First-principles data

rev-vdW-DF2 gives the band of the bend of OH bonded to Si (the highest in wavenumber of 4 such; one mode per cell) on amorphous SiO2 surface with 4.1 OH groups per nm² (1.5 nm² cell) (remark: such values missed their lab check in r2SCAN+rVV10; one small patch, and a learned potential made the glass) a harmonic vibrational frequency of 1143 cm-1.
LAK on r2SCAN geometries predicts that an O atom (bonded to 2 Ga and 1 Zn at 1.89 to 1.96 Å) in amorphous InGaZnO4 with a low mass density of 4.75 g cm⁻³ (defect-free, quenched sample 5) (remark: such values missed their lab check; a learned potential made the glass) has an oxygen-17 quadrupolar coupling C_Q of 3.07 MHz.
DFT (PBEsol) gives a single Ir adatom on Ru(0001) under 1.5% of biaxial compression (remark: not checked against measurements) an activation energy for adatom hopping along the easiest direction of 0.470 eV.
one-shot HSE06 on r2SCAN+rVV10 orbitals and geometries gives a freestanding (101)-oriented HfO2 thin film 12 cation layers thick, cut from the ferroelectric orthorhombic Pca2_1 phase (polar axis c, with 3 H2O taken up on each face and 1 × (H⁺ taken off on the positive face and H⁺ added on the negative face) per 36 Å² cell) (remark: not checked against measurements; some molecules are loosely bound and turn easily; sensitive to the arrangement of H; the k-mesh can miss a band edge) a bulk-based EA of the positively polarized surface of 1.57 eV and an electron affinity (EA) based on the bulk conduction band edge, on the face with negative polarisation charge of 0.38 eV.
RPBE//r2SCAN+rVV10 gives the removal of one surface atom as AlCl(g) on initially unpassivated aluminum (111) surface with chlorine adsorbed to an areal density of 7.3 atoms/nm² (0.83 nm² cell) (remark: not checked against measurements; a rebuilt layer, which a real surface needn't reach; an upper bound) a removal energy at the easiest site found, with any ligands taken from the surface of 1.48 eV.
r2SCAN ΔSCF on r2SCAN+rVV10 geometries predicts that an O atom (bonded to C and Si, and to Mo of the surface) of intact adsorbed SiMe3(OEt) on bare Mo(110) (coverage 0.89 per nm²) (remark: not checked against measurements) has a core-level O 1s binding-energy shift (relative to O bonded to C and Si in gaseous SiMe3(OEt), after adding the adsorbate-free surface's work function) of 0.18 eV, an initial-state part of the O 1s shift (relative to O bonded to C and Si in gaseous SiMe3(OEt), after adding the adsorbate-free surface's work function) of 2.65 eV and a final-state (screening) part of the O 1s shift (relative to O bonded to C and Si in gaseous SiMe3(OEt), after adding the adsorbate-free surface's work function) of -2.47 eV.